HSE12s+SOC run on (1 0 0)-oriented PdZr2H2 surface (I4/mmm, #139), slab thickness = 4.7 Å (remark: doubtful: it includes the strain energy of another functional's geometry) finished: γ_surf = 1.76 J/m²
MACE-MPA-0 (machine-learned potential) run on (1 0 0)-oriented Ni5Fe2 surface (C2/m, #12), slab thickness = 5.0 Å finished: γ_surf = 2.30 J/m²
SevenNet-0 (machine-learned potential) run on Ca8Y (I4/mmm), (001) surface, 5.4 Å film finished: γ_surf = 0.29 J/m²
vdW-DF run on (11-20)-oriented NiF3 surface (R-3, #148), slab thickness = 12.0 Å (remark: doubtful: it includes the strain energy of another functional's geometry) finished: γ_surf = 0.83 J/m²
HSE run on (0 1 0)-oriented Ga3NAsSb surface (Imm2, #44), slab thickness = 7.8 Å (remark: doubtful: it includes the strain energy of another functional's geometry) finished: γ_surf = 0.29 J/m²
PET-OMat-S (machine-learned potential) run on (1 0 0)-oriented Cu3Pt surface (I4/mmm, #139), slab thickness = 3.7 Å finished: γ_surf = 1.72 J/m²
MACE-MPA-0+D3(BJ) (machine-learned potential) run on half-Heusler ZrPdGe (F-43m), (110) surface, 6.5 Å film finished: γ_surf = 1.99 J/m²
HSE run on (1 1 0)-oriented Ni4SrP2 surface (Cmmm, #65), slab thickness = 14.9 Å (remark: doubtful: it includes the strain energy of another functional's geometry) finished: γ_surf = 1.29 J/m²
HSE run on (1 0 0)-oriented Co3Fe4 surface (I4/mmm, #139), slab thickness = 5.6 Å (remark: doubtful: it includes the strain energy of another functional's geometry) finished: γ_surf = 2.68 J/m²
DFT-LDA run on UPdGa (P-62m), (10-10) surface, 17.6 Å film (remark: doubtful: it includes the strain energy of another functional's geometry) finished: γ_surf = 1.94 J/m²
r2SCAN+D3(BJ) run on (1 0 1)-oriented RhCaAsF surface (P4/nmm, #129), slab thickness = 10.8 Å finished: γ_surf = 1.06 J/m²
r2SCAN+SOC run on YPt2Cu2 (I4/mmm), (100) surface, 5.6 Å film (remark: doubtful: it includes the strain energy of another functional's geometry) finished: γ_surf = 1.64 J/m²
PBEsol+U run on (11-20)-oriented NiPdF6 surface (R-3, #148), slab thickness = 4.9 Å (remark: doubtful: it includes the strain energy of another functional's geometry) finished: γ_surf = 0.76 J/m²
DFT-LDA run on MgNiSi (P4/nmm), (100) surface, 7.7 Å film (remark: doubtful: it includes the strain energy of another functional's geometry) finished: γ_surf = 1.43 J/m²
GGA-PBEsol run on (1 1 0)-oriented TiNaCs2Cl6 surface (Fm-3m, #225), slab thickness = 7.3 Å finished: γ_surf = 0.21 J/m²
r²SCAN run on (1 1 0)-oriented rocksalt RuH surface, slab thickness = 7.0 Å finished: γ_surf = 2.41 J/m²
SevenNet-l3i5 (machine-learned potential) run on (0 1 0)-oriented TiWHf2O8 surface (Immm, #71), slab thickness = 10.0 Å finished: γ_surf = 0.85 J/m²
HSE run on (0 0 1)-oriented ZrCaP surface (P4/nmm, #129), slab thickness = 7.7 Å (remark: doubtful: it includes the strain energy of another functional's geometry) finished: γ_surf = 0.47 J/m²
GAM run on hexagonal Gd2O2S (P-3m1), (11-20) surface, 7.6 Å film (remark: doubtful: it includes the strain energy of another functional's geometry) finished: γ_surf = 0.98 J/m²
DFT-LDA run on (11-20)-oriented Ga2AgAu2Sc surface (P-3m1, #164), slab thickness = 6.7 Å (remark: doubtful: it includes the strain energy of another functional's geometry) finished: γ_surf = 1.42 J/m²
r²SCAN run on Ta3W4Mo (P4/mmm), (110) surface, 4.5 Å film finished: γ_surf = 3.20 J/m²
r2SCAN+SOC run on (1 1 0)-oriented Cu4PdMg5 surface (P4/mmm, #123), slab thickness = 4.4 Å (remark: doubtful: it includes the strain energy of another functional's geometry) finished: γ_surf = 1.03 J/m²
r2SCAN+rVV10 run on Nb8Ge (Fmmm), (010) surface, 9.7 Å film finished: γ_surf = 2.99 J/m²
MACE-MPA-0 (machine-learned potential) run on (1 0 0)-oriented RuLaAsO surface (P4/nmm, #129), slab thickness = 8.2 Å finished: γ_surf = 1.25 J/m²
r²SCAN run on (1 1 0)-oriented GaPdY2 surface (Fm-3m, #225), slab thickness = 12.4 Å finished: γ_surf = 1.07 J/m²
DFT-LDA run on (1 0 0)-oriented GaCuZr surface (Pnma, #62), slab thickness = 12.9 Å (remark: doubtful: it includes the strain energy of another functional's geometry) finished: γ_surf = 2.28 J/m²
r2SCAN+SOC run on (11-20)-oriented Mo4C3 surface (R3m, #160), slab thickness = 4.5 Å (remark: doubtful: it includes the strain energy of another functional's geometry) finished: γ_surf = 2.66 J/m²
HSE run on (0 0 1)-oriented SnTiZr surface (P4/nmm, #129), slab thickness = 7.7 Å (remark: doubtful: it includes the strain energy of another functional's geometry) finished: γ_surf = 1.24 J/m²
GGA-PBEsol run on (1 0 0)-oriented CuAg4 surface (P4/nmm, #129), slab thickness = 5.7 Å (remark: doubtful: the cells may differ in a second way, such as a distortion that only some of them made, so their differences needn't come from the stated change) finished: γ_surf = 1.26 J/m²
SOGGA run on (0 1 0)-oriented Sn3InIr2Ca2 surface (Cm, #8), slab thickness = 10.8 Å (remark: doubtful: it includes the strain energy of another functional's geometry) finished: γ_surf = 1.31 J/m²
mBEEF run on BaScAuTe3 (P21/m), (010) surface, 13.0 Å film (remark: doubtful: it includes the strain energy of another functional's geometry) finished: γ_surf = 0.38 J/m²
HSE12s+SOC run on fluorite-type PtSn2 (Fm-3m), (110) surface, 6.8 Å film (remark: doubtful: it includes the strain energy of another functional's geometry) finished: γ_surf = 0.76 J/m²